Crystal  Case  Method  Remark  Ionisation energy (mean of both faces) [eV]  Electron affinity (mean of both faces) [eV]  Calculated band gap (counting any surface states) [eV]
isolated slab with 7 metal-atom layers built from bulk P42/nmc HfO2 in the (110) orientation  indexed on a 3.6 × 3.6 × 5.2 Å cell, bare, held to its symmetry  one-shot HSE06 on r²SCAN+rVV10 orbitals and geometries  not checked against measurements; keeps its phase only while its symmetry is held; the k-mesh can miss a band edge  8.30  3.07  5.22
isolated slab with 6 metal-atom layers built from bulk P42/nmc ZrO2 in the (110) orientation  indexed on a 3.6 × 3.6 × 5.2 Å cell, 2×1 cell, bare, held to its symmetry  one-shot HSE06 on r²SCAN+rVV10 orbitals and geometries  not checked against measurements; keeps its phase only while its symmetry is held; the k-mesh can miss a band edge  8.74  3.56  5.17
a free-standing (001) film of 6 cation layers cut from tetragonal (P42/nmc) Hf0.5Zr0.5O2  indexed on a 3.6 × 3.6 × 5.2 Å cell, Hf and Zr in alternate planes, with 3 H2O taken up on each face per 26 Å² cell  HSE06 on r²SCAN+rVV10 geometries  not checked against measurements; the film left that phase as it relaxed, and what it became depends on the search; some molecules are loosely bound and turn easily; sensitive to the arrangement of H; the k-mesh can miss a band edge  7.29  1.62  5.67